We ran HSE06 on TaNbW2Mo8 (space group P-1, triclinic) (+1.2% (100) biaxial strain) and found that its calculated band gap is 0.0 eV.
We ran HSE06 on Cs2AgAuCd2Se4 (space group C2/m, monoclinic) and found that its calculated band gap is 2.7 eV.